Calculated properties

crystal & case & method & remark & result \\
\hline
W(110) with 3.5 F/nm² on the terrace & etch step *WOF + *F → WOF2(g) (the W is an adatom, and takes F from the terrace), simulation cell with a 1.13 nm² cross-section parallel to the surface & RPBE//r²SCAN+rVV10 & not checked against measurements; a structure isn't fully relaxed; its electronic state is in doubt; the open-shell product is less sure & reaction energy including product desorption 3.97 eV; desorption energy of the volatile product 3.55 eV \\
methylated amorphous SiO2 (a model of SiOCH), with 2.8 Si-CH3 and 1.4 OH per nm² & reaction [C4H10O3P]* + Ru(chd)(CO)3 → [C4H10O3P]Ru(chd)(CO)2* + CO (Ru(chd)(CO)3 = tricarbonyl(1,3-cyclohexadiene)ruthenium) at a full inhibitor layer of butylphosphonic acid (bound by BuPO3H2 + OH* → PC4H10O3* + H2O; 0.7 per nm²), 1.45 nm² cell & rev-vdW-DF2//r²SCAN+rVV10 & not checked against measurements; one patch of a glass that a learned potential made; the slab may have a lower form & adsorbed-product state energy with respect to the isolated reactants 0.90 eV; ΔE_rxn (separated reactants → separated products) 1.07 eV \\
organosilicate glass (SiCOH) with one methyl group to each Si (modelled as Si22C22O33H66) & reaction Si-CH3 + NH3 → Si-NH2 + CH4 of one molecule with one Si-CH3 bond, at one 1.84 Å bond picked for a low transition state, with the attacked Si bonded to 3 O and 1 C, and the leaving C to 3 H and 1 Si at angles of 110°, 111° and 113° to the bond & rev-vdW-DF2 on r²SCAN+rVV10 geometries & the same calculation in r2SCAN+rVV10 missed its lab check on reaction energies; the glass is a bond-switching model & reaction energy (relative to the gas-phase molecule and pristine glass, by-product in the gas phase, negative if exothermic) -0.64 eV \\
organosilica glass (SiCOH) with Si:CH3 = 3:2 (model composition Si27C18O45H54) & reaction Si-CH3 + HF → Si-F + CH4 of one molecule with one Si-CH3 bond, for one 1.83 Å Si–C bond selected for low transition-state energy, attacked Si coordinated by 3 O and 1 C, leaving C by 3 H and 1 Si, at 109°, 110° and 113° to the breaking bond & PBE0-D3(BJ) on r²SCAN+rVV10 geometries & the same calculation in r2SCAN+rVV10 missed its lab check on reaction energies; the glass is a bond-switching model & reaction energy (relative to the gas-phase molecule and pristine glass, by-product in the gas phase, negative if exothermic) -1.42 eV \\
the reaction Al(CH3)2* + MoO2Cl2* → Al(CH3)2Cl* + MoO2Cl* on Mo(321) & - & RPBE//rev-vdW-DF2 & this method puts whole depositions too far uphill & reaction energy at infinite separation of the adsorbed species 0.22 eV \\
reaction Co(Me-amd)* + O* → Co(CH3NC(CH3)NCH2)* + OH* on Co(0001) & Me-amd: N,N'-dimethylacetamidinate & optB88-vdW//rev-vdW-DF2 & this method puts whole depositions too far uphill & reaction energy at infinite separation of the adsorbed species 0.08 eV \\
reaction Rh(cod)(Cp)* + H* → Rh(cod)* + CpH* on Rh(211) & cod: 1,5-cyclooctadiene & rev-vdW-DF2 & this method puts whole depositions too far uphill & reaction energy at infinite separation of the adsorbed species -1.32 eV \\
the reaction CH2C(C)O* → CH2* + CCO* on Ru(10-11) & - & optB88-vdW//rev-vdW-DF2 & not checked against measurements & reaction energy at infinite separation of the adsorbed species -0.26 eV \\
the reaction CHCHCHC* → CHCHCC* + H* on Al/Ir-terminated IrAl(110) & - & RPBE//rev-vdW-DF2 & not checked against measurements & reaction energy at infinite separation of the adsorbed species 0.12 eV \\
a-Al2O3 with an OH site density of 7.2 sites/nm² & reaction O-H* + Mo(NtBu)2(NMe2)2 → O-Mo(NtBu)2(NMe2)* + HNMe2 (Mo(NtBu)2(NMe2)2 = bis(tert-butylimido)bis(dimethylamido)molybdenum) at a full inhibitor layer of acetylacetone (enol) (bound by Hacac + OH* → C5H7O2* + H2O; 3.6 per nm²), cell footprint 1.11 nm² & r²SCAN+rVV10 & not checked against measurements; a surface atom is drawn up, over an unknown barrier; one patch of a glass that a learned potential made; the slab has a lower form & adsorbed-product state energy with respect to the isolated reactants 0.14 eV; ΔE_rxn (separated reactants → separated products) -0.17 eV \\
SiBr2Cl(ads) → SiBr2(ads) + Cl(ads) on Si-terminated Mo3Si(110) & - & RPBE//rev-vdW-DF2 & not checked against measurements & reaction energy at infinite separation of the adsorbed species 0.14 eV \\
reaction Al(CH3)* → Al* + CH3* on Al-terminated θ-CuAl2(001) & - & optB88-vdW//rev-vdW-DF2 & this method puts whole depositions too far uphill & reaction energy at infinite separation of the adsorbed species -0.23 eV \\
TiN(111) + 1 ML O (next-layer N sites) + 1/3 ML H (on O) & reaction O-H* + MoCp2H2 → O-MoH2(C5H5)* + CpH (MoCp2H2 = bis(cyclopentadienyl)dihydridomolybdenum), cell footprint 0.93 nm² & optB88-vdW//r²SCAN+rVV10 & not checked against measurements & ΔE_rxn (separated reactants → separated products) 0.32 eV \\
a-HfO2 with an OH site density of 6.7 sites/nm² & reaction O-H* + HfCpCl3 → O-HfCl3* + CpH (HfCpCl3 = trichloro(cyclopentadienyl)hafnium) at a full inhibitor layer of bis(dimethylamino)dimethylsilane (bound by SiMe2(NMe2)2 + H* → SiC4H12N* + C2H7N; 1.7 per nm²), less one molecule per cell,, cell footprint 1.19 nm² & optB88-vdW//r²SCAN+rVV10 & not checked against measurements; one patch of a glass that a learned potential made; other bonds change too & ΔE_rxn (separated reactants → separated products) -0.75 eV \\
elementary step Ta(CH3)2(ad) → Ta(CH3)(ad) + CH3(ad) on ε-TaN(10-11) terminated by N atoms & - & RPBE//rev-vdW-DF2 & this method puts whole depositions too far uphill & reaction energy at infinite separation of the adsorbed species 0.04 eV \\
a-Ta2O5 with an OH site density of 4.7 sites/nm² & reaction [C2H3O2]* + Ru(tmm)(CO)3 → [C2H3O2]Ru(tmm)(CO)2* + CO (Ru(tmm)(CO)3 = tricarbonyl(trimethylenemethane)ruthenium) at a full inhibitor layer of acetic acid (bound by AcOH + OH* → C2H3O2* + H2O; 3.9 per nm²), less one molecule per cell,, cell footprint 1.27 nm² & rev-vdW-DF2//r²SCAN+rVV10 & not checked against measurements; one patch of a glass that a learned potential made; the slab has a lower form & adsorbed-product state energy with respect to the isolated reactants 0.44 eV; ΔE_rxn (separated reactants → separated products) 0.66 eV \\
reaction Hhfac* → hfac* + H* on Ir(111) & Hhfac: hexafluoroacetylacetone (enol), hfac: hexafluoroacetylacetonate & rev-vdW-DF2 & not checked against measurements & reaction energy at infinite separation of the adsorbed species 0.03 eV \\
amorphous Si4O5N2 & reaction Si-O + HF → Si-F + H-O of one molecule with one Si-O bond, mean over 3 typical bonds & PBE0-D3(BJ) on r²SCAN+rVV10 geometries & the same calculation in r2SCAN+rVV10 missed its lab check on reaction energies; a learned potential made the glass; at some sites the attacked bond doesn't fully break & energy of the product minus that of the free molecule plus the empty glass 0.44 eV \\
amorphous SiOCN with 11% H (modelled as Si40O40N18C10H14) & reaction Si-N + HF → Si-F + H-N of one molecule with one Si-N bond, at one 1.77 Å bond picked as typical, with the attacked Si bonded to 1 O, 2 N and 1 C, and the leaving N to 3 Si at angles of 107° and 122° to the bond & r²SCAN on r²SCAN+rVV10 geometries & the same calculation in r2SCAN+rVV10 missed its lab check on reaction energies; the glass is a bond-switching model; the molecule splits at another bond first; the attacked bond doesn't fully break & energy of the product minus that of the free molecule plus the empty glass 0.38 eV \\
the reaction Al(N(CH3)2)2* + RhCl3* → Al(N(CH3)2)2Cl* + RhCl2* on Al/Rh-terminated RhAl(110) & - & r²SCAN+rVV10//rev-vdW-DF2 & this method puts whole depositions too far uphill & reaction energy at infinite separation of the adsorbed species -1.04 eV \\
reaction IrF6* + Si* → IrF5* + SiF* on Si-terminated IrSi(011) (axes b < a < c) & - & optB88-vdW//rev-vdW-DF2 & this method puts whole depositions too far uphill & reaction energy at infinite separation of the adsorbed species -2.41 eV \\
amorphous WO3, OH coverage 4.1 nm⁻² (native WOx model) & reaction MoCl5 → MoCl4* + Cl* at a full inhibitor layer of butanethiol (bound by BuSH + OH* → C4H9S* + H2O; 4.1 per nm²), cell footprint 1.46 nm² & HSE06-D3(BJ)//r²SCAN+rVV10 & not checked against measurements; one patch of a glass that a learned potential made & adsorbed-product state energy with respect to the isolated reactants -1.28 eV \\
dissociation of adsorbed CH3O into adsorbed CH3 and O on Cu(111) & - & r²SCAN+rVV10//rev-vdW-DF2 & not checked against measurements & reaction energy at infinite separation of the adsorbed species 0.39 eV \\
silicon oxycarbide (amorphous, 9 at% C, 0 at% H, model formula Si42C10O64) & reaction Si-O + H2O → Si-OH + H-O of one molecule with one Si-O bond, single reaction site chosen for low E_TS and low E_product, 1.68 Å bond, first shell of attacked Si: 3 O and 1 C, of leaving O: 2 Si, θ(Si–O–Si) = 125° & rev-vdW-DF2 on r²SCAN+rVV10 geometries & the same calculation in r2SCAN+rVV10 missed its lab check on reaction energies; the glass is a bond-switching model & energy of the product minus that of the free molecule plus the empty glass -1.18 eV \\